Simulation summary

crystal	space group	case	theory	result
Al₃Cu₂PtZr₃(101̄0) surface	P6̄2m	film thickness 11.4 Å	r²SCAN	mean distance to the closest neighbouring atom 2.565 Å; slab thickness between the outermost nuclei 10.13 Å; shortest nearest-neighbor distance 2.465 Å
Ru₃V₂Ge₂(112̄0) surface	R3m	film thickness 8.3 Å	r²SCAN	mean distance to the closest neighbouring atom 2.444 Å; slab thickness between the outermost nuclei 6.563 Å; shortest nearest-neighbor distance 2.369 Å
La₂Mg(100) surface	Cmcm	film thickness 5.7 Å	r²SCAN	mean distance to the closest neighbouring atom 3.439 Å; slab thickness between the outermost nuclei 3.982 Å; shortest nearest-neighbor distance 3.421 Å
CuSc₃Mg₂(110) surface	P4/mmm	film thickness 6.9 Å	r²SCAN	mean distance to the closest neighbouring atom 2.895 Å; slab thickness between the outermost nuclei 4.574 Å; shortest nearest-neighbor distance 2.619 Å
Bi₄Rh₂Mg(101̄1) surface	R3̄m	film thickness 3.9 Å	r²SCAN	mean distance to the closest neighbouring atom 2.761 Å; slab thickness between the outermost nuclei 2.098 Å; shortest nearest-neighbor distance 2.719 Å
Co₆ScGe₄Si₂(101̄1) surface	P6/mmm	film thickness 11.2 Å	r²SCAN	mean distance to the closest neighbouring atom 2.358 Å; slab thickness between the outermost nuclei 10.23 Å; shortest nearest-neighbor distance 2.259 Å
Cu₄RuY₅	-	(110)-cut slab, approximately 7 Å thick, with Ag on the outermost Cu sites	GGA-PBEsol	mean distance to the closest neighbouring atom 2.908 Å; thickness excluding van der Waals radii 5.027 Å; distance from a substituted site to the nearest host atom in the film 2.936 Å
AlZnAuSc	-	(110)-cut slab, approximately 9 Å thick, with Hg on the outermost Zn sites	GGA-PBEsol	mean distance to the closest neighbouring atom 2.709 Å; thickness excluding van der Waals radii 8.339 Å; distance from a substituted site to the nearest host atom in the film 2.812 Å
strontium tungstate(110) surface	Cmc2₁	film thickness 7.5 Å	GGA-PBEsol	mean distance to the closest neighbouring atom 1.913 Å; slab thickness between the outermost nuclei 7.135 Å; shortest nearest-neighbor distance 1.758 Å
WYB₄(010) surface	Pbam	film thickness 17.4 Å	r²SCAN	mean distance to the closest neighbouring atom 1.998 Å; slab thickness between the outermost nuclei 15.85 Å; shortest nearest-neighbor distance 1.683 Å
MnRuNiAl	F-43m	(110) surface, 4.1 Å film	r²SCAN	mean distance to the closest neighbouring atom 2.477 Å; slab thickness between the outermost nuclei 2.243 Å; shortest nearest-neighbor distance 2.462 Å
AlCu₂Zr₅(100) surface	I4/mmm	film thickness 4.3 Å	r²SCAN	mean distance to the closest neighbouring atom 2.663 Å; slab thickness between the outermost nuclei 2.511 Å; shortest nearest-neighbor distance 2.546 Å
Pd7In3	C2/m	(010) surface, 8.2 Å film	r²SCAN	mean distance to the closest neighbouring atom 2.727 Å; slab thickness between the outermost nuclei 6.395 Å; shortest nearest-neighbor distance 2.671 Å
ScAuAgGa	F-43m	(110) surface, 9.2 Å film	r²SCAN	mean distance to the closest neighbouring atom 2.694 Å; slab thickness between the outermost nuclei 8.264 Å; shortest nearest-neighbor distance 2.634 Å
Au₂CsF₇(001) surface	C2/c	film thickness 12.6 Å	HSE	mean distance to the closest neighbouring atom 2.027 Å; slab thickness between the outermost nuclei 12.31 Å; shortest nearest-neighbor distance 1.884 Å
Ni₄Ir(100) surface	I4/m	film thickness 8.4 Å	GGA-PBEsol	mean distance to the closest neighbouring atom 2.421 Å; slab thickness between the outermost nuclei 7.511 Å; shortest nearest-neighbor distance 2.365 Å
InPdU(101̄0) surface	P6̄2m	film thickness 6.2 Å	GGA-PBEsol	mean distance to the closest neighbouring atom 2.768 Å; slab thickness between the outermost nuclei 4.640 Å; shortest nearest-neighbor distance 2.712 Å
yttrium tetraboride(101) surface	P4/mbm	film thickness 6.9 Å	r²SCAN	mean distance to the closest neighbouring atom 1.857 Å; slab thickness between the outermost nuclei 6.303 Å; shortest nearest-neighbor distance 1.537 Å
Ni₂Co₆Fe	-	(001)-cut slab, around 10 Å in thickness, indices relative to the ordered structure's axes, outermost Co exchanged for Mn	GGA-PBEsol	mean distance to the closest neighbouring atom 2.418 Å; thickness excluding van der Waals radii 8.983 Å; distance from a substituted site to the nearest host atom in the film 2.381 Å
IrTaO₄(100) surface	C2/m	film thickness 11.9 Å	HSE	mean distance to the closest neighbouring atom 1.930 Å; slab thickness between the outermost nuclei 10.70 Å; shortest nearest-neighbor distance 1.780 Å
CaPd2Au4	I4/mmm	(101) surface, 8.4 Å film	r²SCAN	mean distance to the closest neighbouring atom 2.773 Å; slab thickness between the outermost nuclei 6.754 Å; shortest nearest-neighbor distance 2.714 Å
HZO(010) surface	Pc	film thickness 10.1 Å	GGA-PBEsol	mean distance to the closest neighbouring atom 2.052 Å; slab thickness between the outermost nuclei 9.258 Å; shortest nearest-neighbor distance 1.959 Å
GaCoRhNb(110) surface	F4̄3m	film thickness 4.3 Å	GGA-PBEsol	mean distance to the closest neighbouring atom 2.418 Å; slab thickness between the outermost nuclei 2.365 Å; shortest nearest-neighbor distance 2.323 Å
AuSn2	C2/c	(001) surface, 8.6 Å film	r²SCAN	mean distance to the closest neighbouring atom 2.804 Å; slab thickness between the outermost nuclei 6.978 Å; shortest nearest-neighbor distance 2.727 Å
NiTaTe₂	Pmna	2D sheet, thickness of 2 layers	r²SCAN+D3(BJ)	mean distance to the closest neighbouring atom 2.557 Å; thickness excluding van der Waals radii 11.97 Å; average spacing between neighboring layers 7.319 Å
AlRu₄Ta₃(110) surface	P4/mmm	film thickness 6.5 Å	r²SCAN	mean distance to the closest neighbouring atom 2.621 Å; slab thickness between the outermost nuclei 4.558 Å; shortest nearest-neighbor distance 2.559 Å
Ag₂Au₄Pd₅(100) surface	P1̄	film thickness 14.3 Å	r²SCAN	mean distance to the closest neighbouring atom 2.778 Å; slab thickness between the outermost nuclei 13.73 Å; shortest nearest-neighbor distance 2.731 Å
GaNb₄Ge(101) surface	P4/mcc	film thickness 10.0 Å	r²SCAN	mean distance to the closest neighbouring atom 2.627 Å; slab thickness between the outermost nuclei 8.572 Å; shortest nearest-neighbor distance 2.573 Å
MgAlB4	P6/mmm	(11-20) surface, 4.5 Å film	r²SCAN	mean distance to the closest neighbouring atom 1.912 Å; slab thickness between the outermost nuclei 3.371 Å; shortest nearest-neighbor distance 1.646 Å
Ga₂MoTi₃(100) surface	Cmmm	film thickness 6.4 Å	r²SCAN	mean distance to the closest neighbouring atom 2.704 Å; slab thickness between the outermost nuclei 4.437 Å; shortest nearest-neighbor distance 2.668 Å
Zn6Se5Te	P31m	(10-10) surface, 18.1 Å film	HSE	mean distance to the closest neighbouring atom 2.454 Å; slab thickness between the outermost nuclei 16.66 Å; shortest nearest-neighbor distance 2.371 Å
BaSrSi	Pnma	(100) surface, 4.2 Å film	HSE	mean distance to the closest neighbouring atom 3.340 Å; slab thickness between the outermost nuclei 2.957 Å; shortest nearest-neighbor distance 3.305 Å